Simulation summary

| Crystal | Case | Theory | Remark | Binding energy to the surface (negative if bound) [eV] |
|---|---|---|---|---|
| EtSH adsorbed on Ge(111), with one H on each top Ge atom | coverage 0.80 per nm², intact | rev-vdW-DF2//r²SCAN+rVV10 | not checked against measurements | -0.25 |